First-principles data

monoclinic HfO₂, (Ti_Hf–Hᵢ) defect complex, net spin moment: 0 μB for charge +1, 1 μB for charge 0, metastable defect configuration for charge +1 by r²SCAN (remark: this method missed its lab check) => (+1/0) level relative to the valence band maximum 2.88 eV, (+1/0) level's depth below the conduction band minimum 1.71 eV